gas-phase reaction Hf(CH3O)(MeCp)2(CH3) + cyclo[OSiH2OSiH2] → Hf(OSiH2OSiH2(cyclo[C(CH3)CHCHCHCH]))(CH3O)(MeCp)(CH3), second reactant: a molecular model of a siloxane ring of two Si; surface modeled: silica; ωB97X-D3(BJ); activation entropy at 298 K and 1 bar (from separated reactants, singlet path): -176.7 J/(mol K); zero-point contribution to the activation enthalpy (from separated reactants, singlet path): 0.7 kJ/mol
the gas-phase abstraction NbF5 + GeH3 → NbF4 + GeH3F; ωB97X-D3(BJ); activation entropy at 298 K and 1 bar (from separated reactants, doublet path): -148.1 J/(mol K); zero-point contribution to the activation enthalpy (from separated reactants, doublet path): 6.9 kJ/mol
oxidative addition reaction Ir(Me-amd)(CO)₂(g) + CH₃OH(g) → IrH(Me-amd)(CH₃O)(CO)₂(g), Me-amd: N,N'-dimethylacetamidinate; ωB97X-D3(BJ); activation entropy at 298 K and 1 bar (from separated reactants, singlet path): -174.0 J/(mol K); zero-point contribution to the activation enthalpy (from separated reactants, singlet path): -6.4 kJ/mol
Al(C₂H₅)F₂ + HF → AlF₃ + C₂H₆ (gas-phase protonolysis); ωB97X-D3(BJ); activation entropy at 298 K and 1 bar (from separated reactants, singlet path): -144.3 J/(mol K); zero-point contribution to the activation enthalpy (from separated reactants, singlet path): 1.8 kJ/mol
gas-phase protolysis Ir(CH2CHCHCH2)Cp + CH3OH → Ir(CH2CHCHCH2)(CH3O) + CpH; ωB97X-D3(BJ); activation entropy at 298 K and 1 bar (from separated reactants, singlet path): -158.2 J/(mol K); zero-point contribution to the activation enthalpy (from separated reactants, singlet path): -10.7 kJ/mol
gas-phase reaction Al(iPr-amd)I2 → AlHI2 + CH3CH(CH3)NC(CH3)NC(CH3)CH3, iPr-amd: N,N'-diisopropylacetamidinate; PBE0-D3(BJ) (remark: the same calculation in ωB97M-V missed its lab check on main-group barriers; the saddle lies below the separated products; a bond opens before this saddle, over an unknown barrier); activation entropy at 298 K and 1 bar (one step): -11 J/(mol K)
vapor-phase oxidative addition Rh(Me-amd)(CO)₂ + CH₃CH₂I ⟶ Rh(Me-amd)(C₂H₅)I(CO)₂, Me-amd: N,N'-dimethylacetamidinate; ωB97X-D3(BJ); activation entropy at 298 K and 1 bar (from separated reactants, singlet path): -182.6 J/(mol K); zero-point contribution to the activation enthalpy (from separated reactants, singlet path): -1.2 kJ/mol
Al(CH₃O)₂(CH₃) + CH₃OH → Al(CH₃O)₃ + CH₄ (gas-phase protonolysis); ωB97X-D3(BJ); activation entropy at 298 K and 1 bar (from separated reactants, singlet path): -158.8 J/(mol K); zero-point contribution to the activation enthalpy (from separated reactants, singlet path): -5.1 kJ/mol
the gas-phase protolysis SnCl4 + CH3CH(CH3)OH → Sn(CH3CH(CH3)O)Cl3 + HCl; ωB97X-D3(BJ); activation entropy at 298 K and 1 bar (from separated reactants, singlet path): -170.1 J/(mol K); zero-point contribution to the activation enthalpy (from separated reactants, singlet path): -9.1 kJ/mol
the gas-phase protolysis MoCl2I3 + HI → MoClI4 + HCl; ωB97X-D3(BJ); activation entropy at 298 K and 1 bar (from separated reactants, doublet path): -161.4 J/(mol K); zero-point contribution to the activation enthalpy (from separated reactants, doublet path): -2.6 kJ/mol
the gas-phase reaction Al(Me-amd)(CH3)2 → AlH(CH3)2 + CH3NC(CH3)NCH2, Me-amd: N,N'-dimethylacetamidinate; ωB97M-V (remark: this method missed its lab check on main-group barriers; the saddle lies below the separated products; a bond opens before this saddle, over an unknown barrier); activation entropy at 298 K and 1 bar (one step): -14 J/(mol K)
IrF₆ + CH₃CH₂OH → Ir(CH₃CH₂O)F₅ + HF (gas-phase protonolysis); ωB97X-D3(BJ); activation entropy at 298 K and 1 bar (from separated reactants, quartet path): -127.0 J/(mol K); zero-point contribution to the activation enthalpy (from separated reactants, quartet path): -12.1 kJ/mol
the gas-phase protolysis AlHCl2 + H2 → AlH2Cl + HCl; ωB97X-D3(BJ); activation entropy at 298 K and 1 bar (from separated reactants, singlet path): -107.5 J/(mol K); zero-point contribution to the activation enthalpy (from separated reactants, singlet path): 7.9 kJ/mol
gas-phase reaction GeH3Ph → GeH2 + C6H6; PBE0-D3(BJ) (remark: not checked against measurements); activation entropy at 298 K and 1 bar (one step): 0 J/(mol K)
Si(CH₃)₃ + CH₃Cl abstraction channel of the gas-phase SiCl(CH₃)₃ + CH₃ reaction; ωB97X-D3(BJ); activation entropy at 298 K and 1 bar (from separated reactants, doublet path): -117.1 J/(mol K); zero-point contribution to the activation enthalpy (from separated reactants, doublet path): 11.5 kJ/mol
the gas-phase reaction MoCp2 + SiH(OSiH3)3 → MoH(Si(OSiH3)3)Cp2, second reactant: a molecular model of a hydride; surface modeled: silica; ωB97X-D3(BJ) (remark: spin-contaminated); activation entropy at 298 K and 1 bar (from separated reactants, singlet path): -178.8 J/(mol K); zero-point contribution to the activation enthalpy (from separated reactants, singlet path): 3.0 kJ/mol
gas-phase silylation reaction Ta(N(CH₃)₂)5 + Si₂H₆ → Ta(N(CH₃)₂)4(SiH₃) + SiH₃N(CH₃)₂; ωB97X-D3(BJ); activation entropy at 298 K and 1 bar (from separated reactants, singlet path): -230.5 J/(mol K); zero-point contribution to the activation enthalpy (from separated reactants, singlet path): 21.4 kJ/mol
gas-phase protolysis SiH3N(CH3)2 + (CH3)2NNH2 → SiH2(N(CH3)2)(NHN(CH3)2) + H2; ωB97X-D3(BJ); activation entropy at 298 K and 1 bar (from separated reactants, singlet path): -191.9 J/(mol K); zero-point contribution to the activation enthalpy (from separated reactants, singlet path): -4.1 kJ/mol
the gas-phase protolysis GeH2Cl2 + H2 → GeH3Cl + HCl; ωB97X-D3(BJ); activation entropy at 298 K and 1 bar (from separated reactants, singlet path): -110.8 J/(mol K); zero-point contribution to the activation enthalpy (from separated reactants, singlet path): 9.6 kJ/mol
protolysis reaction RuF₅(g) + (CH₃)₃CNH₂(g) → Ru((CH₃)₃CNH)F₄(g) + HF(g); ωB97X-D3(BJ); activation entropy at 298 K and 1 bar (from separated reactants, quartet path): -179.8 J/(mol K); zero-point contribution to the activation enthalpy (from separated reactants, quartet path): -1.4 kJ/mol
the gas-phase abstraction Ta(N(CH3)2)5 + CH3 → Ta(CH3NCH2)(N(CH3)2)4 + CH4; ωB97X-D3(BJ); activation entropy at 298 K and 1 bar (from separated reactants, doublet path): -134.7 J/(mol K); zero-point contribution to the activation enthalpy (from separated reactants, doublet path): -2.0 kJ/mol
gas-phase reaction Nb((CH3)3CN)(N(CH3)2)3 → Nb((CH3)3CN)(CH3NCH2)(N(CH3)2) + HN(CH3)2; PBE0-D3(BJ) (remark: the same calculation in ωB97M-V missed its lab check on main-group barriers; the saddle lies below the separated products); activation entropy at 298 K and 1 bar (one step): -14 J/(mol K)
oxidative addition reaction Rh(Me-amd)(CO)₂(g) + GeH₄(g) → RhH(Me-amd)(GeH₃)(CO)₂(g), Me-amd: N,N'-dimethylacetamidinate; ωB97X-D3(BJ); activation entropy at 298 K and 1 bar (from separated reactants, singlet path): -145.6 J/(mol K); zero-point contribution to the activation enthalpy (from separated reactants, singlet path): 2.3 kJ/mol
W(CH₃O)₂F₄ + CH₃OH → W(CH₃O)₃F₃ + HF (gas-phase protonolysis); ωB97X-D3(BJ); activation entropy at 298 K and 1 bar (from separated reactants, singlet path): -177.8 J/(mol K); zero-point contribution to the activation enthalpy (from separated reactants, singlet path): 0.6 kJ/mol
gas-phase protolysis TaH2Cp2I + HI → TaHCp2I2 + H2; ωB97X-D3(BJ); activation entropy at 298 K and 1 bar (from separated reactants, singlet path): -133.3 J/(mol K); zero-point contribution to the activation enthalpy (from separated reactants, singlet path): 2.2 kJ/mol
vapor-phase exchange reaction of SiH(CH₃)₂(N(CH₃)₂) with BH₃ producing SiH₂(CH₃)(N(CH₃)₂) and BH₂CH₃; ωB97X-D3(BJ); activation entropy at 298 K and 1 bar (from separated reactants, singlet path): -164.7 J/(mol K); zero-point contribution to the activation enthalpy (from separated reactants, singlet path): 16.9 kJ/mol
reaction of Ir(EtCp)(CO)2 with OH in the gas phase to form Ir(cyclo[C(CH₂CH₂)CHCHCHCH])(CO)₂ + H₂O; ωB97X-D3(BJ); activation entropy at 298 K and 1 bar (from separated reactants, doublet path): -147.9 J/(mol K); zero-point contribution to the activation enthalpy (from separated reactants, doublet path): -5.8 kJ/mol
SiF₄ + CH₃C(O)OH → SiF₃OC(CH₃)(O) + HF (gas-phase protonolysis); ωB97X-D3(BJ); activation entropy at 298 K and 1 bar (from separated reactants, singlet path): -160.0 J/(mol K); zero-point contribution to the activation enthalpy (from separated reactants, singlet path): -0.4 kJ/mol
the gas-phase ligand exchange TaI5 + GeH4 → TaHI4 + GeH3I; ωB97X-D3(BJ); activation entropy at 298 K and 1 bar (from separated reactants, singlet path): -144.6 J/(mol K); zero-point contribution to the activation enthalpy (from separated reactants, singlet path): 4.9 kJ/mol
gas-phase formation of SiH₂Cl₂ and SiH₃Cl from SiHCl₃ and SiH₄ via ligand exchange; ωB97X-D3(BJ); activation entropy at 298 K and 1 bar (from separated reactants, singlet path): -130.0 J/(mol K); zero-point contribution to the activation enthalpy (from separated reactants, singlet path): 6.3 kJ/mol
the gas-phase protolysis GeH2I2 + HI → GeHI3 + H2; ωB97X-D3(BJ); activation entropy at 298 K and 1 bar (from separated reactants, singlet path): -133.0 J/(mol K); zero-point contribution to the activation enthalpy (from separated reactants, singlet path): 0.7 kJ/mol
the gas-phase abstraction Rh(Me-amd)(CO)2 + NH2 → Rh(CH3NC(CH3)NCH2)(CO)2 + NH3, Me-amd: N,N'-dimethylacetamidinate; ωB97X-D3(BJ); activation entropy at 298 K and 1 bar (from separated reactants, doublet path): -172.6 J/(mol K); zero-point contribution to the activation enthalpy (from separated reactants, doublet path): 7.9 kJ/mol